With r2SCAN, we obtain for LaCo4Ga (space group Cmmm) a net magnetization of 0.00 μ_B/atom.
Calculations on NaCa6GdF16 (space group P-6m2) with PBE0 (remark: the magnetic order is undecided) yield a net magnetization of 0.29 μ_B/atom.